formula	symmetry	case	method	remark	result
P42/mnm phase of SnO₂ containing 1.1×10²¹ silicon atoms per cm³ in place of 4.17% of its tin atoms	-	neutral dopants in a periodic supercell, undoped r2SCAN lattice parameters, without SOC	DFT-r2SCAN	not checked against measurements	electron–dopant scattering potential (rms matrix element × cell volume) for states 0.65 Å⁻¹ apart and 1.50 eV from the band edge 51 eV Å³
initially bare W(110), then modified (added Cl: 1.2 per nm²)	-	recoil ejection of Cl from the surface, kick along the outward normal to the Cl atom, which has 3 Cl-W bonds to the surface and is outermost, 0.85 nm² cell at 0 K, one trajectory after a recoil of 4.43 eV	r2SCAN molecular dynamics	-	upward displacement of the Cl atom at 10.55 fs 0.50 angstrom; upward displacement of the Cl atom at 23.26 fs 1.04 angstrom; upward displacement of the Cl atom at 38.57 fs 1.57 angstrom; upward displacement of the Cl atom at 54.12 fs 2.01 angstrom; upward displacement of the Cl atom at 77.09 fs 2.54 angstrom; upward displacement of the Cl atom at 103.72 fs 3.05 angstrom
the gas-phase dissociative electron attachment e⁻ + CFClI2 → CFI2 + Cl⁻	-	-	PBE0-D3(BJ)//ωB97X-D3(BJ)	not checked against measurements	thermochemical threshold Eth(0 K) -0.49 eV
the reaction CCC* → C2* + C* on Mo(321)	-	-	optB88-vdW//rev-vdW-DF2	the same calculation in rev-vdW-DF2 missed its lab check	activation energy from the adsorbed reactant 0.44 eV
L12 ZrRh₃	#221	-	LAK	not checked against measurements	total Fermi surface area, summed over both spins 41.3 Å⁻²; average Fermi velocity 5.76 ×10⁵ m/s; Fermi-level DOS per atom 0.789 states/(eV atom)
an O vacancy near the interface of amorphous Al2O3 on amorphous InGa3Zn2O8	-	0.3 Å into the amorphous InGa3Zn2O8 from interface 1, at a site bonded to 1 Al + 1 Ga + 1 Zn	DFT-HSE06	one site in one model	net spin moment of the cell at charge 0 0.00 μB; shortest Ga–Zn separation across the vacancy, charge state 0 2.39 angstrom
ZrF₅(H₂O)⁻ (aq)	-	six-coordinate octahedral, total spin 0	B3LYP-D4/C-PCM with no outer waters	-	shortest zirconium–fluorine bond length 1.981 angstrom; maximum bond length r_max(Zr–F) 2.017 angstrom; Zr–OH2 bond length 2.325 angstrom
LaIr₂Ge₂	#129	crystal structure from r2SCAN	r2SCAN + SOC	-	average Fermi velocity 4.65 ×10⁵ m/s
InGaZnO₄ (amorphous, quench rate = 3 K/ps)	-	In atom (neighbours O at 2.08, 2.11, 2.17, 2.18, 2.33 and 2.51 Å; nearest metal Ga at 3.18 Å; 3.87 Å from the defect) at interstitial H (charge 0; as H on metal; nearest metals Zn at 1.7 Å, Zn at 1.8 Å, Ga at 2.9 Å, Zn at 3.4 Å and Zn at 3.5 Å)	DFT-r2SCAN	a learned potential made the glass; this form is never the stable one in HSE06	local s spin magnetization inside the PAW sphere -0.003 electrons; l = 1 projected spin population in the atom's PAW augmentation sphere -0.002 electrons; on-site d spin population (PAW sphere) 0.001 electrons
near-interface N vacancy in Si₂N₂O/Si(001)	-	2.6 Å deep in amorphous Si₂N₂O measured from interface 2, site bonded to 3 Si atoms, Fermi level at the VBM of Si, N₂ molecules as reservoir	DFT-r2SCAN	one site in one model; the defect moves or rebonds away from this site; not checked against measurements	formation energy of the +1 charge state 2.99 eV
Pca2₁ Hf₀.₅Zr₀.₅O₂ with 6.25% Ga on cation sites, compensated by vacancies on 1.56% of O sites	-	(111) film, εxx = εyy = +2%, single SQS cell (Hf₁₅Zr₁₅Ga₂O₆₃)	DFT-r2SCAN	not checked against measurements	a-axis length 5.311 angstrom; b-axis length 5.076 angstrom; lattice constant c 5.097 angstrom
4H-SiC	#186	B_Si–Hᵢ pair, global-minimum configuration found for each charge state	DFT-HSE06	not checked against measurements	hydrostatic strain-induced shift in formation energy for charge state q = 0 at ΔV/V = -1.5% -31 meV; hydrostatic strain-induced shift in formation energy for charge state q = 0 at ΔV/V = +1.5% 28 meV; change in defect formation energy at -2% biaxial strain in the (001) plane for charge state 0 -378 meV; change in defect formation energy at +2% biaxial strain in the (001) plane for charge state 0 352 meV; formation energy relative to the unstrained crystal at -1% strain under [100] uniaxial stress, defect charge 0 -74 meV; formation energy relative to the unstrained crystal at +1% strain under [100] uniaxial stress, defect charge 0 71 meV
Au atom occupying an Ta site in amorphous Ta₅₀C₂₅N₂₅	-	averaged over sites	PBEsol on r2SCAN geometries	not checked against measurements; a learned potential made the glass	site-substitution energy against elemental bulk Au and Ta 2.79 eV
three-coordinated Si defect (2 × Si, 1 × O neighbors) near the interface of Si(001) with HfSiO₄	-	0.6 Å into the Si from interface 2, the lower (001) face of Si against HfSiO4, total charge 0, reaction: Si• + H2O → Si-OH + H	r2SCAN+rVV10	one path at one site in one model; the bonds that change differ from those named; the released atom ends up bonded, not free; the products have a lower arrangement; not checked against measurements	backward barrier 0.70 eV
single gas-phase pair of neutral Rb and Te atoms	-	lowest potential curve found, separated-atom asymptote set to zero	scalar-relativistic PBE0	not checked against measurements	interaction potential at an internuclear distance of 2.2 Å 2.036 eV; interaction potential at an internuclear distance of 2.4 Å -0.092 eV; interaction potential at an internuclear distance of 2.6 Å -1.207 eV
conversion of aqueous [Hg(NH₃)₄]²⁺ to [Hg(NH₃)₅]²⁺ by uptake of one NH₃	-	-	ωB97M-V/C-PCM//B3LYP-D4 with no outer waters	the same calculation in ωB97M-V/SMD missed its lab check	log10 of the stability constant at 25 °C -0.8
gas-phase dissociative ionization e⁻ + SiF(OMe) → Si(OMe)⁺ + F + 2 e⁻	-	-	CCSD(T)//ωB97X-D3(BJ)	not checked against measurements	thermochemical threshold Eth(0 K) 12.73 eV
vapor-phase abstraction reaction of Ga(C₂H₅)₃ with hydrogen atoms producing Ga(CH₃CH)(C₂H₅)₂ and H₂	-	-	PBE0-D3(BJ)//ωB97X-D3(BJ)	-	enthalpy of reaction at 298 K -37.5 kJ mol⁻¹
Al(EtCp)Cl2 adsorbed on Al/Ni-terminated NiAl(110)	-	-	rev-vdW-DF2	this method missed its lab check	chemisorption or physisorption energy (negative if bound) -1.73 eV; formation energy w.r.t. Al(s) + CH₄(g) + HCl(g) + H₂(g) 2.99 eV
RuAl	#221	vacancy-mediated copper diffusion, replacing aluminum, with an aluminum-site vacancy as its partner	DFT-r2SCAN	this method missed its lab check; a structure wasn't relaxed in its final electronic state; an upper bound; the vacancy wasn't relaxed in its final electronic state	activation energy of diffusion at a fixed vacancy concentration 3.24 eV
RuSi	#221	vacancy-mediated Ru self-diffusion jump, migration path of 2.91 Å, initial-to-final site vector (1, 0, 0) in crystal coordinates	r2SCAN + a wind-force scattering model	this method missed its lab check; its sign is often wrong in transition metals	electron-wind coefficient K = Z*_wind ρ for current along the jump (negative for a push along the electron flow) -412 μΩ cm
amorphous In-Ga mixed oxide with a molar In-to-Ga ratio of 1:5	-	O atom (bonded to 1 In and 2 Ga; to 2 In and 2 Ga without the defect; 2.01 Å from the defect) at interstitial H (charge -1; as a hydroxyl; nearest metals Ga at 2.5 Å, In at 2.5 Å, Ga at 2.5 Å, Ga at 2.8 Å and In at 2.9 Å)	DFT-r2SCAN	such values missed their lab check; a learned potential made the glass; metals trap two of the electrons, and in HSE06 such forms are almost never as stable as charge +1	¹⁷O quadrupole coupling C_Q (eQV_zz/h) 5.09 MHz; η (EFG) 0.36
polar orthorhombic (Pca21) Hf0.5Zr0.5O2 with Si on 6.25% of the cation sites	-	(111) film at -1% biaxial strain, one quasi-random Hf15Zr15Si2O64 cell, uniform polarization reversal with the polar and spacer layers swapping roles	DFT-r2SCAN	not checked against measurements	energy difference between the reversed and initial states at fixed dopant positions -3.7 meV per formula unit; c-axis spontaneous polarization, half the polarization change on switching 38.5 μC/cm²
monoclinic Ga₂O₃	-	Sb_Ga defect, octahedral Ga site, +2 charge state, free-carrier scattering neglected, directionally averaged	r2SCAN + T-matrix and Boltzmann transport	this method missed its lab check on dopants that give free carriers; the defect's scattering is probably a little low	lattice thermal conductivity at 300 K for a defect concentration of 1 × 10¹⁷ cm⁻³ 18.7 W m-1 K-1; phonon heat conductivity for 1 × 10¹⁸ defects per cubic centimetre at 300 K 18.7 W m-1 K-1; phonon thermal conductivity at 300 K and a defect density of 1 × 10¹⁹ cm⁻³ 18.5 W m-1 K-1; lattice thermal conductivity κL (300 K, 1e20 defects/cm³) 17.0 W m-1 K-1; lattice thermal conductivity (LTC) with 1 × 10^21 defects/cm^3 at T = 300 K 11.2 W m-1 K-1
layered hexagonal (held flat) GaN with Gd on 16.7% of the cation sites	-	clamped to the wurtzite phase's (0001) plane at +1% biaxial strain, one quasi-random Ga40Gd8N48 cell	DFT (LDA)	not checked against measurements	relative energy with respect to the wurtzite film 410.1 meV per formula unit
α-cristobalite SiO2(101) with 4.9 single silanols per nm²	-	C atom (in C6H17HfN2Se; bonded to 2 H, N and C; one of 2 alike) of the adsorbed product of the step O-Hf(NEtMe)3* + H2Se → O-Hf(NEtMe)2(SeH)* + HNEtMe (earlier: Hf(NEtMe)4 binds at O-H and loses NEtMe as HNEtMe), coverage 0.61 per nm²	PBEsol ΔSCF on r2SCAN+rVV10 geometries	its lab check passed, but had no case like this; the product may have lower forms	EB(C 1s) (adsorbate-free surface E_vac = 0, calibrated to one experimental line) 290.56 eV
AlN	-	Si_N defect, N↑ − N↓ equivalent to 1 μB at q = +4 and 2 μB at q = +3	DFT-HSE06	it has rearranged away from the named sites; one charge is never the lowest (negative U); an unsure charge correction	mass-weighted lattice relaxation ΔQ between the +4 and +3 charge states 4.66 amu^½ Å; largest single-atom relaxation between charge states +4 and +3 0.71 angstrom
a-InGaZnO (In:Ga:Zn = 4:2:3)	-	O atom (bonded to 3 In and 1 Zn; 3.98 Å from the defect) at interstitial H (charge -1; as a hydroxyl; nearest metals Zn at 2.6 Å, In at 2.6 Å, In at 2.7 Å, Ga at 2.8 Å and Ga at 3.1 Å)	DFT-r2SCAN	such values missed their lab check; a learned potential made the glass; it may ionize in a larger cell; metals trap two of the electrons, and in HSE06 such forms are almost never as stable as charge +1	¹⁷O quadrupole coupling C_Q (eQV_zz/h) -1.82 MHz; η (EFG) 0.88
non-crystalline Si₃N₄ with 4.3 surface NH₂ and 4.3 surface NH per square nanometer	-	reaction Mo(CO)6 → Mo(CO)5* + CO at a full inhibitor layer of acetylacetone (enol) (bound by Hacac + NH2* → C5H7O2* + NH3; 3.4 per nm²), 10 Pa gas pressure, 1.16 nm² cell	transition-state theory on HSE06-D3(BJ)//r2SCAN+rVV10	not checked against measurements; from a constrained structure, not a true saddle; its edge-sharing tetrahedra may be unusually reactive; one patch of a glass that a learned potential made; the final products' energy is unknown; the slab has a lower form; with estimated vibrations	log10 of the site-normalised net rate (s⁻¹) at 150 °C, parallel reactions not considered -70.5; log10 of the site-normalised net rate (s⁻¹) at 250 °C, parallel reactions not considered -57.1; log10 of the site-normalised net rate (s⁻¹) at 350 °C, parallel reactions not considered -47.9
the intermediate in the aqueous cleavage of the Si-O bond of Si(CH3)2(OH)-OSi(OH)3 (a cluster model of a low-k organosilicate) by OH⁻	-	3 further explicit waters, etchant at 1 mol/L, associative path; at this point: adduct	B3LYP-D4/C-PCM	-	r(Si–O_leaving) 1.685 angstrom
w-ZnO:Mg with Mg at 50% of cation sites, filling adjacent (0001) cation layers successively	-	Zn₂₄Mg₂₄O₄₈ cell at zero stress, uniform ferroelectric switching through the h-BN-like structure	DFT-PBEsol	the same calculation in r2SCAN+rVV10 missed its lab check; real films switch at far lower fields	forward-switching intrinsic Ec, from the steepest gradient of the energy–polarization path 10.0 MV/cm; Ec (intrinsic, max. path slope, backward) 10.0 MV/cm
zinc-blende SiGe	F-43m	Sb on Si's site next to a vacancy of Ge, an ordered alloy, net spin 0 μB at charge -1 and 1 μB at charge -2	DFT-HSE06	it has rearranged away from the named sites; the same atoms are lower as another defect	E(-/2-) - E_VBM 0.58 eV; E_CBM - E(-/2-) 0.51 eV